Computed values

crystal & symmetry & theory & bulk modulus B0 [GPa] \\
\hline
tetragonal yttrium platinum telluride YPt5Te & P4/mmm, no. 123 & DFT-PBEsol & 174 \\